{"compound": "Zn+Hf co-substituted GaN in the zinc blende structure (cation site fractions: Zn 25%, Hf 25%)", "system": "stress-free, one quasi-random Ga24Zn12Hf12N48 cell", "method": "r²SCAN", "remark": "the same calculation in HSE06 missed its lab check", "computed energy gap (counting any defect levels) [eV]": 1.62}
{"compound": "rock salt AlN with Sc on 4.17% of the cation sites", "system": "stress-free, one quasi-random Al46Sc2N48 cell", "method": "r2SCAN+rVV10", "remark": "the same calculation in HSE06 missed its lab check", "computed energy gap (counting any defect levels) [eV]": 4.05}
{"compound": "wurtzite GaN doped with 33.3% Y on the cation sites", "system": "(0001) film at -1% biaxial strain, one quasi-random Ga32Y16N48 cell, uniform polarization reversal through the layered hexagonal structure", "method": "HSE06 on r2SCAN+rVV10 geometries", "computed energy gap (at the transition state) [eV]": 2.72}
{"compound": "AlN in the flat-layer P6_3/mmc-type hexagonal structure (planarity imposed), 20.8% of cation sites occupied by Sc", "system": "stress-free, one quasi-random Al38Sc10N48 cell", "method": "LDA", "remark": "the same calculation in HSE06 missed its lab check", "computed energy gap (counting any defect levels) [eV]": 1.98}
{"compound": "SrTiO3–BaZrO3 perovskite superlattice with (110) orientation", "system": "1 and 1 cation planes in turn, stress-free, space group Fmm2", "method": "HSE06 on r2SCAN+rVV10 geometries", "remark": "not checked against measurements", "computed energy gap [eV]": 4.03}
{"compound": "Zn-substituted perovskite SrTiO3 (1 Zn on Sr sites per 8 formula units)", "system": "stress-free, space group Amm2", "method": "HSE06 on r2SCAN+rVV10 geometries", "remark": "not checked against measurements", "computed energy gap [eV]": 3.74}
{"compound": "Zn/Zr co-substituted wurtzite AlN with cation-site fractions of 8.33% Zn and 8.33% Zr", "system": "(0001) film at +3% biaxial strain, one quasi-random Al40Zn4Zr4N48 cell", "method": "r2SCAN+rVV10", "remark": "the same calculation in HSE06 missed its lab check", "computed energy gap (counting any defect levels) [eV]": 2.61}
{"compound": "antipolar orthorhombic (Pbca) HfO2 with Al on 12.5% of the cation sites and compensating vacancies on 3.12% of the O sites, with the dopants filling adjacent cation planes in turn, normal to the polar phase's a axis", "system": "stress-free, Hf28Al4O62 cell", "method": "HSE06 on r2SCAN+rVV10 geometries", "remark": "not checked against measurements", "computed energy gap (counting any defect levels) [eV]": 5.56}
{"compound": "scandium-doped HfO2, monoclinic P21/c polymorph, 12.5% cation-site substitution, 3.12% of O sites vacant as compensation", "system": "clamped to the polar phase's (111) plane at +2% biaxial strain, in its own lowest orientation, one quasi-random Hf28Sc4O62 cell", "method": "HSE06 on r2SCAN+rVV10 geometries", "remark": "not checked against measurements", "computed energy gap (counting any defect levels) [eV]": 5.17}
{"compound": "layered hexagonal phase of GaN containing magnesium at 33.3% and tantalum at 16.7% of the cation sites, constrained to stay flat", "system": "stress-free, one quasi-random Ga24Mg16Ta8N48 cell", "method": "r²SCAN", "remark": "the same calculation in HSE06 missed its lab check", "computed energy gap (counting any defect levels) [eV]": 1.88}
{"compound": "monoclinic ZrO2, space group P21/c, with Si substituted on 6.25% of the cation sublattice", "system": "clamped to the polar phase's (001) plane at +3% biaxial strain, in its own lowest orientation, one quasi-random Zr30Si2O64 cell", "method": "r²SCAN", "remark": "not checked against measurements", "computed energy gap (counting any defect levels) [eV]": 4.17}
{"compound": "α-PbO2-type TiO2 with 1 La and 1 Ta both substituting for Ti per 8 formula units", "system": "lowest arrangement found, stress-free, space group C2", "method": "HSE06 on r2SCAN+rVV10 geometries", "remark": "not checked against measurements; the α-PbO2-type cell is partly reconstructed; the α-PbO2-type cell's phonons weren't tested", "computed energy gap [eV]": 4.06}
{"compound": "Y/Nb-substituted SrTiO3 in the perovskite structure (1 Ti-site Y and 1 Ti-site Nb per 8 f.u.)", "system": "lowest arrangement found, stress-free, space group P1", "method": "HSE06 on r2SCAN+rVV10 geometries", "remark": "not checked against measurements", "computed energy gap [eV]": 3.66}
{"compound": "antipolar orthorhombic (Pbca) HfO2 with Si on 6.25% of the cation sites", "system": "clamped to the polar phase's (001) plane at +3% biaxial strain, in its own lowest orientation, one quasi-random Hf30Si2O64 cell", "method": "GGA-PBEsol", "remark": "not checked against measurements", "computed energy gap (counting any defect levels) [eV]": 3.85}
{"compound": "oxygen-deficient antipolar Pbca Hf0.5Zr0.5O2 with cation fractions of 6.25% Gd and 3.12% Ti compensated by vacancies at 1.56% of the oxygen positions", "system": "stress-free, one quasi-random Zr15Hf14Gd2TiO63 cell", "method": "LDA", "remark": "not checked against measurements; 4f levels left out", "computed energy gap (counting any defect levels) [eV]": 3.23}
{"compound": "tetragonal (P42/nmc) HfO2 with Ca on 6.25% of the cation sites and compensating vacancies on 3.12% of the O sites", "system": "clamped to the polar phase's (001) plane at -2% biaxial strain, in its own lowest orientation, one quasi-random Hf30Ca2O62 cell", "method": "LDA", "remark": "not checked against measurements; the tetragonal cell is distorted, and is tetragonal only on average", "computed energy gap (counting any defect levels) [eV]": 4.11}
{"compound": "Ca-doped polar orthorhombic (Pca2_1) HfO2 with Ca on 3.12% of cation sites, compensating vacancies on 1.56% and uncompensated vacancies on 1.56% of the O sites", "system": "stress-free, one quasi-random Hf31CaO62 cell", "method": "HSE06 on r2SCAN+rVV10 geometries", "remark": "not checked against measurements", "computed energy gap (counting any defect levels) [eV]": 2.52}
{"compound": "wurtzite AlN doped with 41.7% In on the cation sites", "system": "stress-free, one quasi-random Al28In20N48 cell, uniform polarization reversal through the layered hexagonal structure", "method": "HSE06 on r2SCAN+rVV10 geometries", "computed energy gap (at the transition state) [eV]": 2.41}
{"compound": "Sc-Ta co-doped m-ZrO2 (P21/c), 12.5 cat% Sc and 12.5 cat% Ta", "system": "stress-free, one quasi-random Zr24Sc4Ta4O64 cell", "method": "r2SCAN+rVV10", "remark": "not checked against measurements", "computed energy gap (counting any defect levels) [eV]": 3.85}
{"compound": "polar Pca2₁ ZrO2 with cation-site Ta and anion-site N fractions of 6.25% and 3.12% respectively", "system": "stress-free, one quasi-random Zr30Ta2O62N2 cell", "method": "LDA", "remark": "not checked against measurements", "computed energy gap (counting any defect levels) [eV]": 3.37}
{"compound": "5-layer stack of WSe2 in AbA BcB CbC BaB AbA stacking", "system": "sites lettered from the bottom, anions in capitals", "method": "HSE06 on r2SCAN+rVV10 geometries", "remark": "not checked against measurements", "computed energy gap [eV]": 1.62}
{"compound": "wurtzite GaN in which Be replaces 4.17% of the cations and O replaces 4.17% of the anions", "system": "stress-free, one quasi-random Ga46Be2N46O2 cell", "method": "HSE06 on r2SCAN+rVV10 geometries", "remark": "this method missed its lab check", "computed energy gap (counting any defect levels) [eV]": 3.31}
{"compound": "180° domain wall parallel to (10-10) in ZnO (wurtzite, P6_3mc)", "system": "the zigzag inversion boundary IDB*, at +4% biaxial strain across the polar axis", "method": "HSE06 on r2SCAN+rVV10 geometries", "remark": "not checked against measurements; small changes of the gap are unreliable", "computed energy gap (of a single domain, on the supercell's k-mesh) [eV]": 2.50, "computed energy gap (with the walls, on the supercell's k-mesh) [eV]": 2.50, "ΔEv (relative to single domain) [eV]": 0.01, "conduction band edge relative to a single domain's [eV]": 0.01}
{"compound": "polar o-HfO2 with 3.12% of the cations replaced by Ba and 1.56% of the O sites left vacant as compensation", "system": "(001) film at -2% biaxial strain, one quasi-random Hf31BaO63 cell, uniform polarization reversal through the tetragonal structure", "method": "HSE06 on r2SCAN+rVV10 geometries", "remark": "the tetragonal structure is distorted", "computed energy gap (at the transition state) [eV]": 5.97}
{"compound": "perovskite BaTiO3 with 1 Ga for Ti and 1 Nb for Ti in 8 formula units", "system": "lowest arrangement found, stress-free, space group Cm", "method": "HSE06 on r2SCAN+rVV10 geometries", "remark": "not checked against measurements", "computed energy gap [eV]": 3.41}
{"compound": "polar orthorhombic (Pca21) ZrO2 with Se on 6.25% of the anion sites", "system": "stress-free, Zr32O60Se4 cell", "method": "HSE", "remark": "not checked against measurements", "computed energy gap (counting any defect levels) [eV]": 3.23}
{"compound": "anatase TiO2:Sc (2 Sc replacing Ti, 1 O vacancy, 8-formula-unit cell)", "system": "lowest arrangement found, stress-free, space group P1", "method": "HSE06 on r2SCAN+rVV10 geometries", "remark": "not checked against measurements; the anatase cell is probably only metastable; the anatase cell is partly reconstructed", "computed energy gap [eV]": 4.56}
{"compound": "layered hexagonal polymorph of GaN (kept unbuckled) with magnesium on 6.25% of the metal sites and 2.08% of the nitrogen sites vacant for charge balance", "system": "stress-free, one quasi-random Ga45Mg3N47 cell", "method": "HSE06 on r2SCAN+rVV10 geometries", "remark": "this method missed its lab check", "computed energy gap (counting any defect levels) [eV]": 1.59}
{"compound": "cubic zinc-blende AlN with 25% of the cations substituted by Er", "system": "stress-free, one quasi-random Al36Er12N48 cell", "method": "GGA-PBEsol", "remark": "the same calculation in HSE06 missed its lab check; 4f levels left out", "computed energy gap (counting any defect levels) [eV]": 2.78}
{"compound": "Ruddlesden-Popper Sr3Ti2O7 with 1 Ca for Sr in 2 formula units", "system": "stress-free, space group P1", "method": "DD-PBE0 on r2SCAN+rVV10 geometries", "remark": "not checked against measurements", "computed energy gap [eV]": 3.65}
{"compound": "P42/nmc tetragonal HfO2, Ba on 6.25% of cation sites, compensating O vacancies on 3.12% of O sites", "system": "clamped to the polar phase's (001) plane at +2% biaxial strain, in its own lowest orientation, one quasi-random Hf30Ba2O62 cell", "method": "HSE06 on r2SCAN+rVV10 geometries", "remark": "not checked against measurements; the tetragonal cell is distorted, and is tetragonal only on average", "computed energy gap (counting any defect levels) [eV]": 5.84}
{"compound": "Hf-substituted perovskite CaTiO3 (6 Hf on Ti sites per 8 formula units)", "system": "one quasi-random cell, stress-free, space group P1", "method": "GGA-PBEsol", "remark": "not checked against measurements", "computed energy gap [eV]": 3.24}